First-principles data

Sb_Ir in Ir(111) (site depth 4.4 Å) | rev-vdW-DF2 | perpendicular height of antimony measured from the outermost atoms of the clean surface -4.38 Å | off-center displacement of Sb 0.02 Å | Sb–Ir NN distance 2.76 Å | Bader charge of the antimony atom 0.95 e | largest host-lattice atomic displacement u_max 0.10 Å
single W adatom on bare WC(0001), ending in W, not reacted with the substrate | r²SCAN+rVV10 (remark: this method missed its lab check) | adatom adsorption energy vs. free atom, sign chosen so that positive means bound 6.13 eV
substitutional fluorine impurity (F_O) in amorphous In-Ga-Zn-O of composition In:Ga:Zn = 4:1:1, defect charge +1, fluoride anion with In–F bonds of 2.21 Å, 2.24 Å and 2.27 Å | r2SCAN meta-GGA (remark: a learned potential made the glass) | harmonic frequency of the defect's highest localized mode with the host clamped 370 cm⁻¹ | Bader effective charge of that F -0.81 e
bare C54-TiSi2(001), F atom (bonded to C; F-C 1.30 Å) of intact adsorbed hexafluorobutadiene, coverage 0.64 per nm² | RPBE ΔSCF on r²SCAN+rVV10 geometries (remark: its lab check passed, but had no case like this; the thin slab distorts; the surface is metastable, as it has a lower form; at best metastable, as a reacted form is lower; a charge-transfer final state, so the main line may lie higher) | F 1s core-level binding energy relative to E_F (calibrated against one experimental peak) 688.94 eV
gas-phase ion-pair formation e⁻ + ReO(NMe2) → ReO⁻ + NMe2⁺ + e⁻ | B2GP-PLYP-D3(BJ)//ωB97X-D3(BJ) (remark: not checked against measurements; a ground state's spin is unsure; the ion is taken intact, though it has a lower isomer) | thermochemical threshold E_th(0 K) 11.44 eV
CH3CH2OH(ads) → CH3CHOH(ads) + H(ads) on Mo(110) at a CH2CHCHCH2 precoverage of 1.8 nm⁻², surface cell area 1.12 nm² | harmonic transition-state theory on rev-vdW-DF2 (remark: this method missed its lab check on clean surfaces' barriers) | log10 of the forward rate coefficient in s⁻¹ at 200 °C 7.5 | log10 of the forward rate coefficient in s⁻¹ at 300 °C 8.4 | log10 of the forward rate coefficient in s⁻¹ at 400 °C 9.1 | log10 k_b (s⁻¹ per site, unit coverages) at 300 °C 3.5
isolated neutral Cr–I atom pair, lowest electronic state found, interaction energy divided by the bare nuclear Coulomb repulsion | scalar-relativistic r²SCAN (remark: not checked against measurements) | screening function at r = 1.3 Å 0.00354 | screening function at r = 1.4 Å 0.00253 | screening function at r = 1.5 Å 0.00177 | screening function at r = 1.6 Å 0.00118 | screening function at r = 1.8 Å 0.000413 | screening function at r = 2 Å -2.03e-05
Ti adatom on free-standing 1L 1H-WSe2 with a V_W + 3V_Se defect complex of adjacent sites, cut from the upper face | HSE06+rVV10 on r²SCAN+rVV10 geometries (remark: not checked against measurements; assumes that the spin changes freely; leaving the opening costs more) | energy barrier for penetration through the sheet from above, measured from the landing site 0.12 eV | out-of-plane diffusion barrier across the sheet from the bottom side, from the landing site 0.00 eV
MoOI4 adsorbed on Mo/Si-terminated tetragonal MoSi2(110) | RPBE//rev-vdW-DF2 (remark: the same calculation in rev-vdW-DF2 missed its lab check on binding energies) | harmonic free energy of adsorption at 10 Pa and 200 °C -2.54 eV | harmonic free energy of adsorption at 10 Pa and 300 °C -2.23 eV | harmonic free energy of adsorption at 10 Pa and 400 °C -1.92 eV
Cl ligand transfer (C5H5)TiCl3(a) + AlH(CH3)2(a) → (C5H5)TiCl2(a) + AlH(CH3)2Cl(a) on the (110) face of Al3Ti terminated by aluminum | rev-vdW-DF2 (remark: this method puts whole depositions too far uphill) | energy change of the surface reaction, each species adsorbed on its own -0.98 eV
isolated neutral Cd–Pt atom pair, lowest electronic state found, positive when Pt carries the partial positive charge | scalar-relativistic r²SCAN | dipole moment with the atoms 0.4 Å apart 1.39 D | dipole moment with the atoms 0.45 Å apart -0.01 D | dipole moment with the atoms 0.5 Å apart -1.60 D | dipole moment with the atoms 0.6 Å apart 1.02 D | dipole moment with the atoms 0.7 Å apart 0.25 D | dipole moment with the atoms 0.8 Å apart 0.52 D
bare Ru(0001), Cl atom (in Cl2Ti; bonded to Ti, and to Ru of the surface; one of 2 alike) of the adsorbed product of the step TiCl3* → TiCl2* + Cl* (earlier: TiCl4 dissociates at its bond to Cl), coverage 0.99 per nm² | r²SCAN ΔSCF on r²SCAN+rVV10 geometries (remark: its lab check passed, but had no case like this; the product may have lower forms) | Cl 2p3/2 core-level binding energy relative to E_F (calibrated against one experimental peak) 198.66 eV
gaseous WCp(NO)⁺, doublet, cation of: (cyclopentadienyl)(nitrosyl)tungsten | ωB97M-V//ωB97X-D3(BJ) (remark: spin-contaminated) | electronic energy of the sextet relative to the doublet 0.33 eV | electronic energy difference E(quartet) − E(doublet) 0.48 eV
CoH(ad) + H(ad) → Co(ad) + H2(ad) on Co/Si-terminated CoSi(100) | harmonic transition-state theory on RPBE//rev-vdW-DF2 (remark: no saddle was found on the path) | log10 k_fwd (s⁻¹ per site, unit coverages) at 200 °C 9.1 | log10 k_fwd (s⁻¹ per site, unit coverages) at 300 °C 10.0 | log10 k_fwd (s⁻¹ per site, unit coverages) at 400 °C 10.7 | log10 k_b (s⁻¹ per site, unit coverages) at 300 °C 11.8
otherwise H-covered Si(111), band of the symmetric Ge-H stretch of GeH3 bonded to Si (one mode per cell) at the reacting site after the step GeH4(g) → GeH3* + H* (at two neighbouring top atoms (bare Si and bare Si)), 1.2 nm² cell | rev-vdW-DF2 (remark: the product may have lower forms) | mean bond length ⟨r⟩ of the stretching bonds 1.542 Å
the aqueous cleavage of the Si-C bond of Si(CH2SiH3)2F-CH2SiH3 (a cluster model of SiC or SiCO) by OH⁻, 3 further explicit waters, etchant at 1 mol/L, associative path | r²SCAN-D4/SMD//B3LYP-D4 (remark: this method missed its lab check; the change with temperature is unreliable) | log10 of the per-bond transition state theory rate in s⁻¹ at 80 °C in 1 M etchant -3.9
an adatom of Al on free-standing monolayer InSe | HSE06 hybrid DFT | ground-state charge for electron chemical potential at midgap 1 e | q_max (stable charge states) 1 e | lowest thermodynamically stable charge state 0.00 e
gaseous TiCl4(NCMe), name: (acetonitrile)tetrachlorotitanium | binary-encounter-Bethe (BEB) theory on Hartree-Fock orbitals with an ωB97M-V threshold (remark: not checked against measurements; Hartree-Fock's electronic state may differ from DFT's) | maximum total ionisation cross section by electron impact 21.2 Å² | electron energy at the ionization cross section maximum 74 eV
graphene with an adsorbed Pd_6 cluster, most stable structure that is 3D or stands on the surface | r²SCAN+rVV10 | minimum Pd–Pd distance within the cluster 2.54 Å | distance to the nearest surface C atom 2.21 Å | Q_Bader of the cluster 0.35 e | net spin magnetization of the cluster by Hirshfeld partitioning 1.9 Bohr magnetons | binding energy of the cluster to the surface, relative to the free cluster in the same frozen geometry (positive if bound) 2.35 eV
an O vacancy in amorphous In-Ga-Zn oxide (In:Ga:Zn = 2:1:1), 171-atom sample no. 3 | DD-PBE0 (remark: a learned potential made the glass; not checked against measurements) | E_C − ε(+2/0) with each charge state at its lowest-energy site 0.03 eV
gas-phase electron-impact dissociative ionization Ta(SiCl3)Cl4 + e⁻ → SiCl3⁺ + TaCl4 + 2e⁻ | r²SCAN-D4//ωB97X-D3(BJ) (remark: not checked against measurements) | thermochemical threshold E_th(0 K) 9.83 eV
OH-terminated amorphous HfO2 (6.7 OH nm⁻²), tricarbonyl(trimethylenemethane)ruthenium adsorbed on a full inhibitor layer of 3-hexyne (bound by hexyne + H* → C6H11*; 2.5 per nm²), less one molecule per cell,, 1.19 nm² supercell | r²SCAN+rVV10 (remark: not checked against measurements; one patch of a glass that a learned potential made) | non-dissociative adsorption energy (negative if bound) -0.79 eV
breakdown of CH3C(CH)N already adsorbed on tungsten (110) into CH3CN* and CH* | harmonic transition-state theory on rev-vdW-DF2 (remark: this method missed its lab check on barriers) | log10 of the forward rate coefficient in s⁻¹ at 200 °C 7.1 | log10 of the forward rate coefficient in s⁻¹ at 300 °C 8.2 | log10 of the forward rate coefficient in s⁻¹ at 400 °C 8.9 | log10 k_b (s⁻¹ per site, unit coverages) at 300 °C -1.2
OH-terminated amorphous Al2O3 (7.2 OH nm⁻²), (dimethylamino)trimethylsilane adsorbed, surface cell area 1.11 nm², p = 10 Pa | transition-state theory on HSE06-D3(BJ)//r²SCAN+rVV10 (remark: not checked against measurements; one patch of a glass that a learned potential made; the slab has a lower form) | log10 θ_eq of the intact molecule at 250 °C, neglecting reactions -6.2
2H-WSe2 (P63/mmc), W-site Bi | HSE06 hybrid DFT (remark: a charge may not be stable; this method missed its lab check) | lowest stable defect charge state -2 e
amorphous In2O3, O atom (neighbours In at 2.08 Å (which has 4 O), In at 2.19 Å (4 O), In at 2.24 Å (5 O), In at 2.29 Å (7 O); 2.55 Å from the defect) at an O vacancy (charge 0; the missing O was bonded to 3 In; nearest metals In at 1.8 Å, In at 1.8 Å, In at 2.5 Å, In at 3.4 Å and In at 3.7 Å) | r2SCAN meta-GGA (remark: not checked against measurements; a learned potential made the glass; with the core hole its sign may differ) | O 1s BE shift (initial state only) vs. mean O BE of the defect-free film 0.64 eV | initial-state O 1s core-level binding energy shift relative to the same atom in the defect-free structure 0.42 eV
C substituting for Si at the coincidence interface of tetragonal MoSi2(110) with Si-terminated 3C-SiC(111), substituting for Si 0.2 Å from the interface plane, one solute atom per 0.71 nm², matched at 4:9 surface cells, rotated by 0.1°, SiC strained by -2% and -2.3% | r2SCAN meta-GGA (remark: not checked against measurements; an idealized interface, with no sites tried inside the SiC; a lower, rearranged form isn't counted; the solute relaxes over 1 Å off that site) | segregation energy relative to a substitutional site in bulk MoSi2 (negative = favorable segregation) -0.97 eV
monoclinic P21/c phase of HfO2 with 12.5% of its cations replaced by silicon atoms grouped on neighbouring sites, variable-cell relaxation to zero stress, Hf28Si4O64 supercell | r²SCAN+rVV10 (remark: the monoclinic phase is strongly distorted) | monoclinic β angle 97.5 deg | V per cation 33.34 Å3
amorphous SiO2 with 4.1 OH per nm², C atom (in a molecule with no bond to the surface; bonded to H, 2 C and Mo; one of 12 alike) of intact adsorbed Mo(C6H6)2, coverage 0.69 per nm² | PBEsol ΔSCF on r²SCAN+rVV10 geometries (remark: its lab check passed, but had no case like this; one small patch, and a learned potential made the glass; the surface is metastable, as it has a lower form) | C 1s binding energy (referenced to the vacuum level of the adsorbate-free surface, calibrated to one measured line) 290.16 eV
the gas-phase reaction InCl2(OEt) → InHCl2 + MeCHO | PBE0-D3(BJ) (remark: not checked against measurements) | enthalpy of activation at 298 K (one step) 114.1 kJ mol⁻¹ | Δ‡S (one step, 298 K, 1 bar) -7 J/(mol K)
oxygen atom at a regular site near the amorphous SiO2/amorphous InGaZnO4 interface, 1.2 Å into the amorphous InGaZnO4 from interface 2, total charge +1, reaction: O-H → H on another O, sought towards the channel's middle | r2SCAN meta-GGA (remark: one path at one site in one model; only H's modes are counted; not checked against measurements) | ΔE_ZPE‡ (forward, H) -0.145 eV | ΔE_ZPE‡ (forward, D) -0.102 eV | ZPE correction to the reverse activation energy (H) -0.148 eV | ZPE correction to the reverse activation energy (D) -0.105 eV | ZPE correction to the reaction energy (H) 0.003 eV | ZPE(final state) − ZPE(initial state), D isotope 0.002 eV
(111)-oriented bixbyite Y2O3 with a clean surface, reaction Y(hfac)* + Hhfac(g) → Y(hfac)2* + H* (on O) at a top Y atom (originally bonded to 5 O), 1.94 nm² surface cell | RPBE//r²SCAN+rVV10 (remark: not checked against measurements; a state may be metastable) | ΔE_uptake of the ligand -0.96 eV